Q: What does RPBE//rev-vdW-DF2 give for the reaction SiI* + H* → HI* + Si* on Si-terminated TaSi2(10-12) precovered with 7.9 Si per nm² (1.53 nm² cell) (remark: not checked against measurements; the surface itself rearranges)?
A: The ΔEr (each adsorbed species calculated separately) is 1.18 eV.

Task: estimate the RPBE//rev-vdW-DF2 result for the reaction CH2CHCH2* + O* → CH2CHCH* + OH* on Rh(100) (remark: not checked against measurements).
Answer: ΔEr (each adsorbed species calculated separately) -0.15 eV

Q: What does RPBE//rev-vdW-DF2 give for the Pt(111)-mediated conversion of the BOC(CH3)(CHC(CH3)(O)) adsorbate to acetylacetonate and B adspecies (acac: acetylacetonate) (remark: not checked against measurements)?
A: The ΔEr (each adsorbed species calculated separately) is 1.44 eV.

Task: estimate the r2SCAN+rVV10 result for the ligand transfer F* + Si(CH3)3(OCH3) → OCH3* + SiF(CH3)3, which hands OCH3 to a top Al atom (originally bonded to 3 O and 3 F) on fluorinated α-Al2O3(0001), with 15.3 F per nm² (1.37 nm² cell) (remark: not checked against measurements; a surface atom is also pulled from its site; the product has a lower form).
Answer: reaction energy ΔE = E(separated products) − E(separated reactants) 2.55 eV and product desorption energy 1.14 eV

Q: What does RPBE//r2SCAN+rVV10 give for the reaction AsH2* + H* → AsH* + H2(g) (elimination from an adsorbed fragment; the group's H leaves with the other site's H) at two bonded surface atoms (Ga-AsH2 and P-H) on otherwise clean GaP(110) (1.25 nm² cell) (remark: not checked against measurements)?
A: The energy of reaction including desorption of the gaseous product is 0.51 eV, the reaction energy to the adsorbed products, before desorption is 0.56 eV and the desorption energy of the gas-phase product is -0.04 eV.

Q: What does RPBE//r2SCAN+rVV10 give for the reaction O-GaEt2* + O → O-GaEt(CH2CH2)* + OH (hydrogen abstraction by a radical; following O-H* + GaEt3 → O-GaEt2* + C2H6; the grafted Ga is bonded to one O and one OH of the surface) on hydroxylated β-Ga2O3(010), with 5.8 terminal OH and 5.8 bridging OH per nm² (1.37 nm² cell) (remark: not checked against measurements)?
A: The net reaction energy including product desorption, from separated reactants to separated products is -0.52 eV.

Q: What does rev-vdW-DF2//r2SCAN+rVV10 give for the reaction O-H* + AlCl3 → O-AlCl2* + HCl (first ligand exchange) on a-Ta2O5 with 4.7 OH/nm² (1.27 nm² cell) (remark: not checked against measurements; one patch of a glass that a learned potential made)?
A: The net reaction energy including product desorption, from separated reactants to separated products is -1.57 eV, the reaction energy from separated reactants to separated products, best site found is -1.87 eV, the energy of reaction from isolated reactants to adsorbed products, before any product desorbs is -2.02 eV and the desorption energy of the gaseous product is 0.44 eV.

Q: What does r2SCAN on r2SCAN+rVV10 geometries give for the reaction Si-O + HCl → Si-Cl + H-O of one molecule with one Si-O bond in amorphous SiOCN with 11 at.% H (Si40O40N18C10H14 model) (at one 1.62 Å bond picked as typical, with the attacked Si bonded to 3 O and 1 N, and the leaving O to 2 Si at an angle of 120° to the bond) (remark: the same calculation in r2SCAN+rVV10 missed its lab check on reaction energies; the glass is a bond-switching model; the attacked bond doesn't fully break)?
A: The overall reaction energy from the free gas molecule and guest-free glass to the product (negative if downhill) is 1.76 eV.

Q: What does optB88-vdW//rev-vdW-DF2 give for CHCO* dissociation into CH* and CO* on the Al/Ru-terminated RuAl(110) surface (remark: not checked against measurements)?
A: The ΔEr (each adsorbed species calculated separately) is -1.24 eV.

Task: estimate the RPBE//r2SCAN+rVV10 result for the etch step (*O)Si(OH)3 + H2O(g) + H2O(g) → *OH + H2O(g) + Si(OH)4(g) (H2O breaking the last Si-O back bond, with a second H2O as the proton's relay; once the site has reacted with 2 H2O) on amorphous Si2N2O terminated with 1.7 NH2, 3.4 OH and 3.4 NH groups per nm² (at the Si that starts bonded to O at 1.62, O at 1.62, O at 1.63 and O at 1.63 Å, whose 1.62 Å bond breaks, 1.18 nm² cell) (remark: not checked against measurements; its edge-sharing tetrahedra may be unusually reactive; one patch of a glass that a learned potential made; one site of one small amorphous model; the surface is metastable, as it has a lower form).
Answer: reaction energy ΔEr (free reactants → free products) 0.26 eV, ΔE_rxn from isolated reactants to adsorbed products (before desorption) -0.29 eV and ΔE for desorbing both volatile reaction products 0.55 eV

Task: estimate the RPBE//rev-vdW-DF2 result for H2* + I* → HI* + H* on Ti5Si3 (0001), mixed Si–Ti terminated surface (remark: not checked against measurements; the program warned about an electronic state).
Answer: ΔEr (each adsorbed species calculated separately) 1.14 eV

Q: What does optB88-vdW//rev-vdW-DF2 give for the Langmuir–Hinshelwood reaction of Ta(CH3O)(NH2)* with H* yielding Ta(NH2)* and CH3OH* on N-terminated epsilon-TaN(10-11) (remark: this method puts whole depositions too far uphill)?
A: The ΔEr (each adsorbed species calculated separately) is 2.00 eV.